formula & symmetry & case & method & theoretical band gap [eV] & lab value \\
\hline
SrLaGa2 & P21/m & (010) surface, 6.5 Å film & HSE12s & 0.0 & - \\
BiSb$_3$S$_3$Te$_3$ & Pm & freestanding sheet, number of layers: 2 & HISS+SOC & 0.7 & - \\
(110)-oriented ScHfZn$_2$ surface & Fm$\bar{3}$m & 9.3 Å thick film & HSE06 & 0.0 & - \\
PtPd$_3$ & P$\bar{6}$m2 & - & r2SCAN+D3(BJ)+SOC & 0.0 & - \\
(11$\bar{2}$0)-oriented Hf$_3$O surface & P6$_3$22 & 5.5 Å thick film & r2SCAN+D3(BJ) & 0.0 & - \\
LaCuIrGe2 & I-4m2 & (100) surface, 6.3 Å film & BEEF-vdW & 0.0 & - \\
SnSO5 & C2/c & - & r2SCAN0 & 6.1 & - \\
Mg$_2$Al$_3$GaTe$_8$ & C2 & - & PBEsol & 1.5 & - \\
KLi2Au3P2 & R-3m & - & AM05 & 0.0 & - \\
(10$\bar{1}$1)-oriented Pd$_2$CuIn$_4$ surface & R$\bar{3}$m & 10.9 Å thick film & r²SCAN & 0.0 & - \\
Ti2VSi2 & P4/mbm & - & LDA & 0.0 & - \\
(11$\bar{2}$0)-oriented Zr$_4$AlC$_2$Sb surface & P$\bar{6}$m2 & 6.7 Å thick film & SOGGA & 0.0 & - \\
(010)-oriented Sc$_4$N$_2$Se$_3$ surface & C2/m & 5.5 Å thick film & HSEsol & 1.5 & - \\
RhCo & P4mm & (110) surface, 7.4 Å film & HSE06 & 0.0 & - \\
orthorhombic zinc germanium nitride & Pna2$_1$ & - & GW (G₀W₀@r2SCAN) & 3.3 & band gap 3.2 eV \\
Zn4SiGeSe8 & I-4 & - & sX-LDA & 1.4 & - \\
Na$_3$Cu$_3$P$_2$Se$_7$S & P1 & - & HSEsol & 2.1 & - \\
Zr2RuZn & P4/mmm & (110) surface, 4.6 Å film & HISS & 0.0 & - \\
FePdAl$_2$ & P4/mmm & - & AM05 & 0.0 & - \\
W$_2$RuNi & - & (100)-oriented slab, film thickness ca. 8 Å, Miller indices {110} in the underlying tetragonal lattice, Ir substitution at the outermost Ni positions & HISS & 0.0 & - \\
(001)-oriented Cu$_4$ZrS$_4$ surface & I$\bar{4}$2m & 16.0 Å thick film & PBEsol & 1.2 & - \\
(001)-oriented PtPd$_8$Sn$_2$ surface & Immm & 11.8 Å thick film & HISS & 0.0 & - \\
Mn3Cu4Ge2 & - & (10-10) film, about 12 Å thick (on the ordered crystal's own axes), with Au for the outermost Cu & HSE06 & 0.0 & - \\
Ag2SnS2Se & Cmc21 & (100) surface, 18.3 Å film & HSE06 & 1.6 & - \\